Calculated properties

r2SCAN gives the recoil ejection of H2O from the surface of HF-modified (4.1 nm⁻²) reconstructed a-SiO2 surface with OH (H2O kicked as a whole along the outward surface normal, no covalent bonds to the surface, H outermost, 1.45 nm² cell, 0 K) (remark: a learned potential made the glass) a mean H-O bond length within the group (before the kick) of 0.97 Å, a O-H distance at its nearest contact with the surface (before the kick) of 1.71 Å, a total Bader charge of the group (before the kick) of 0.02 e and a Bader charge of the kicked H (before the kick) of 0.66 e.

transition-state theory on RPBE with r2SCAN+rVV10's prefactor gives a single Pt adatom at an A step (with a square microfacet) of Cu(111) (remark: the same calculation in r2SCAN+rVV10 missed its lab check on barriers; the adatom is metastable, as it's lower once it enters or rearranges the surface) a rate per path of descending the step by a hop (25 °C) of 0.00071 s⁻¹, a rate per path of descending the step by a hop (100 °C) of 0.87 s⁻¹, a rate per path of descending the step by a hop (250 °C) of 2800 s⁻¹ and a rate per path of descending the step by a hop (400 °C) of 250000 s⁻¹.

optB88-vdW on rev-vdW-DF2 geometries predicts that an ordered monolayer of the phosphonic acid C11H26NO3P (R-PO(OH)2 → RPO3H* + H*, R = 11-aminoundecyl, H* on a surface anion) on bare wurtzite ZnO(10-10) (remark: this kind of calculation missed its lab check; at one density or more, a proton has passed between the heads, so the equation gives their average form; at one density or more, protons moved, so the layer isn't quite the equation's product) has a packing density with the lowest energy per molecule (out of 2.39, 2.98 and 3.98) of 2.98 molecules/nm².

r2SCAN+rVV10 gives the band of the symmetric C-H stretch of CH3 bonded to N (mixed with the C-H stretch of CH3 bonded to N; 2 modes per cell) at the reacting site after the step N-H* + Mo(NtBu)2(NMe2)2 → N-Mo(NtBu)2(NMe2)* + HNMe2 on (0001) face of beta-Si3N4 carrying 6.0 NH2 sites and 6.0 NH sites per nm² (1.5 nm² supercell) (remark: not checked against measurements; the product may have lower forms) an infrared intensity (per cell, field normal to the surface) of 50 km/mol.

r2SCAN gives a freestanding 0.42 nm (10-11) film of Re in P63/mmc (thickness 4 atomic layers, rhenium outermost on each face, cut 0.35 Å above the subsurface layer, 300 K, current flow in the [1-210] direction, resolved by atomic-sphere projection) a share of the ballistic conductance (layer 1 from the top) of 27.3 % and a share of the ballistic conductance (layer 2 from the top) of 22.7 %.

LAK on r2SCAN geometries gives a Zn atom (bonded to 4 O; 3.91 Å from the defect) at interstitial H (charge -1; as H on metal; nearest metals Zn at 1.6 Å, Zn at 1.6 Å, Ga at 2.7 Å, Ga at 3.0 Å and Ga at 3.4 Å) in a-Ga-Zn-O (cation ratio Ga:Zn = 1:1) (remark: such values missed their lab check; a learned potential made the glass; usually not the lowest form at this charge; includes a lasting rearrangement of the glass) a quadrupole coupling C_Q of ⁶⁷Zn of 12.6 MHz.

CCSD(T)//ωB97X-D3(BJ) predicts that the gas-phase dissociative electron attachment e⁻ + Al(CH2tBu)Cl2 → Al(CH2tBu)Cl + Cl⁻ (remark: not checked against measurements) has a thermochemical threshold energy at 0 K of 1.57 eV.

PBEsol gives the 180° domain wall on (11-20) in R3c LiNbO3 (the Y wall, at -1% biaxial strain across the polar axis) a wall width 2ξ of a tanh profile of 2.5 Å.

PBE0-D3(BJ)//ωB97X-D3(BJ) gives the gas-phase ion-pair formation e⁻ + Fe(chd)(CO)3 → Fe(chd)(CO)2⁻ + CO⁺ + e⁻ (chd: 1,3-cyclohexadiene) (remark: not checked against measurements; the double hybrid and the other functionals disagree) a thermochemical threshold energy at 0 K of 14.27 eV.

r2SCAN+rVV10 predicts that a single Fe atom adsorbed at the B step edge (triangular microfacet) of Ru(0001) (remark: this method missed its lab check on barriers; the program warned about an electronic state; the slab's magnetism may be an artefact) has a hopping barrier on the upper terrace of 0.244 eV, a hopping barrier along the step's foot of 0.571 eV, a barrier for descending the step by a hop, from its upper edge of 0.792 eV, a Ehrlich-Schwoebel barrier by a hop (descent saddle less terrace saddle) of 0.702 eV, a barrier for descending the step by exchange, from its upper edge of 0.785 eV and a Ehrlich-Schwoebel barrier by exchange (descent saddle less terrace saddle) of 0.695 eV.

rev-vdW-DF2 gives Co(tmeda)Cl2 adsorbed on Co/Si-terminated CoSi(100) precovered with 20.5 Co per nm² (1.56 nm² cell, tmeda: tetramethylethylenediamine) (remark: this method missed its lab check on clean surfaces; an adsorbed state may be short-lived; it may split as it lands; the clean surface was searched harder than the layer; it binds differently on the clean surface) a change in adsorption energy from the clean surface (positive if weaker) of 0.48 eV.

ωB97M-V/C-PCM//B3LYP-D4 gives hydrolytic cleavage of the silicon–germanium bond of the SiGe model compound SiH(OH)2-GeH3 facilitated by aqueous NH3 (1 M etchant, 3 more waters treated explicitly, associative channel) (remark: this method missed its lab check; in ωB97M-V/SMD it lies below a neighboring minimum, so is no barrier from that side) a Gibbs energy of the second transition state relative to the separated reactants (Si-Ge breaks, 25 °C) of 33.9 kJ/mol.

a mean-field microkinetic model on r2SCAN+rVV10//rev-vdW-DF2 (worse than guessing on published processes) predicts that thermal ALD of TiSi on Si-terminated TiSi(210) (axes b < c < a) from TiCpCl3, then SiH3Cl (doses: 10 Pa for 2 s then 100 Pa for 10 s, with 5 s purges) (remark: this model missed its lab check; the model has no sink for the precursor's carbon, so any that stays limits growth; some by-products' volatility is assumed; no growth of TiSi, with solid SiC favoured; that may be false, as this functional puts deposition too far uphill) has a net Si growth per cycle (400 °C) of 0.00 atoms/nm² and a net Ti growth per cycle (400 °C) of 0.00 atoms/nm².

r2SCAN gives an O atom (bonded to 1 In and 2 Zn; 3.90 Å from the defect) at an O vacancy holding two H (charge 0; as two H on metals; the missing O was bonded to 2 Ga and 1 Zn; nearest metals Ga at 1.8 Å, Ga at 2.4 Å, Zn at 2.6 Å, Ga at 3.0 Å and Ga at 3.6 Å) in amorphous 1:4:1 indium-gallium-zinc oxide (remark: not checked against measurements; a learned potential made the glass; includes a lasting rearrangement of the glass; with the core hole its sign may differ) an initial-state O 1s binding-energy shift (relative to its element's mean in the defect-free film) of -0.82 eV and an initial-state O 1s binding-energy shift (relative to the same atom without the defect) of 0.05 eV.

r2SCAN+rVV10 predicts that CO2 on clean monoclinic HfO2(001) (adsorbed without dissociation, 0.95/nm²) (remark: the surface is metastable, as it has a lower form) has a deformation energy of the surface of 2.30 eV, a deformation energy of the adsorbate of 2.77 eV, an interaction energy of the deformed adsorbate and surface of -7.37 eV, a nonlocal dispersion term of the adsorption energy of -0.29 eV, a zero-point energy change on adsorption of 0.08 eV and a highest harmonic wavenumber of the adsorbate of 1587 cm-1.

ωB97X-D3(BJ) gives the gas-phase insertion TaH3Cp2 + SiF2 → TaH2(SiHF2)Cp2 a reaction entropy at 298 K and 1 bar of -177.1 J/(mol K) and a zero-point contribution to the reaction enthalpy of 11.2 kJ/mol.

HSE06 on r2SCAN geometries predicts that Sb substituting for As at the As-core Lomer edge dislocation in GaAs in F-43m (Burgers vector 1/2⟨110⟩, line along ⟨110⟩, glide plane (001), core structure: 5/7 ring, one defect per 16.0 Å of line) (remark: the same calculation in r2SCAN missed its lab check in Si; the crystal between the cell's cores is strongly sheared) has a binding energy to the dislocation (positive if they attract, Fermi level 0.28 eV above the valence band) of 0.40 eV and a binding energy to the dislocation (positive if they attract, Fermi level 0.69 eV above the valence band) of 0.40 eV.

r2SCAN+rVV10 gives a zero-bias MIM junction of FE HfO2(001) (Pca2_1) with W(110) on both sides (8 cation planes thick, bcc W strained to fit the film, abrupt single-domain model, polarization counted from cubic fluorite, polarized from bottom to top, with one O moved from the film's outermost layer into the electrode at the top interface, one per 79 Å², neutral cell) (remark: this method missed its lab check) an energy to move that O into the electrode of 3.46 eV.

binary-encounter-Bethe (BEB) theory on Hartree-Fock orbitals with an ωB97M-V threshold predicts that gaseous MgPhCl (name: chloro(phenyl)magnesium) (remark: not checked against measurements) has a total electron-impact ionization cross section at 10 eV of 0.344 Å², a total electron-impact ionization cross section at 12 eV of 1.26 Å², a total electron-impact ionization cross section at 15 eV of 3.58 Å², a total electron-impact ionization cross section at 20 eV of 7.71 Å², a total electron-impact ionization cross section at 30 eV of 13.3 Å² and a total electron-impact ionization cross section at 50 eV of 17.7 Å².

r2SCAN predicts that an O atom (bonded to 3 Ga at 1.83 to 1.91 Å) in a-Ga-Zn-O (cation ratio Ga:Zn = 2:1) (undefected host, quenched structure no. 7) (remark: such values missed their lab check; a learned potential made the glass) has a quadrupole coupling C_Q of ¹⁷O of 5.75 MHz and a field-gradient asymmetry η of 0.22.

HSE06-D3(BJ)//r2SCAN+rVV10 predicts that the etch step (*Si)GeCl3 → *SiCl + GeCl2(g) (GeCl2 leaving; once the site has reacted with 2 HCl) on Si0.5Ge0.5(100)-(2×1), with one Cl on each dimer atom (at the Ge that starts bonded to Cl at 2.15, Cl at 2.15, Cl at 2.15 and Si at 2.43 Å, whose 2.15 Å bond breaks, whose 2.43 Å bond breaks, 1.22 nm² cell) (remark: r2SCAN+rVV10 missed its lab check on desorption; includes the strain of a crowded layer; may include the relief of strain in an etched pit; one random arrangement of the alloy) has a reaction energy (to the separated products) of 0.39 eV and a desorption energy of the gaseous product of 0.53 eV.

r2SCAN+rVV10 gives a short-circuited IrAl/PbZr0.5Ti0.5O3/IrAl (001) heterostructure with Ir-terminated IrAl and with PbZr0.5Ti0.5O3 in the tetragonal P4mm phase (17 cation planes thick, ending in PbO, ordered alloy, CsCl-type IrAl strained to fit the film, abrupt single-domain model, planes counted from the interface that the polarization points away from) (remark: not checked against measurements; the electrode is strained by up to 5.7%) a density of states at the Fermi level in cation plane 1 of 0.13 per eV per cation, a density of states at the Fermi level in cation plane 2 of 0.026 per eV per cation, a density of states at the Fermi level in cation plane 3 of 0.0069 per eV per cation, a density of states at the Fermi level in cation plane 4 of 0.00077 per eV per cation, a density of states at the Fermi level in cation plane 5 of 0.00038 per eV per cation and a density of states at the Fermi level in cation plane 6 of 2.1e-05 per eV per cation.

r2SCAN+rVV10 predicts that ZrO2 in the antipolar Pbca phase with Sc substituting on 6.25% of cation sites and O-site vacancies on 1.56% (compensating) plus 3.12% (uncompensated) of O sites (σ = 0, single SQS configuration, Zr30Sc2O61) has an effective coordination number of Sc of 5.9, a mean bond length of Sc of 2.130 Å, an effective coordination number of Zr of 6.5, a mean bond length of Zr of 2.143 Å, an effective coordination number of O of 3.4 and a mean bond length of O of 2.142 Å.

r2SCAN+rVV10 gives OH adsorbed on fluorinated anatase TiO2(001), with 4.7 terminal F per nm² (coverage 0.78 per nm², intact) (remark: the real surface's reconstruction is left out) a shortest bond from adsorbate O to surface Ti of 1.77 Å, a shortest hydrogen bond (O-H···F, from the adsorbate's H to the acceptor) of 2.10 Å and a largest change in O-H bond length on adsorption of -0.003 Å.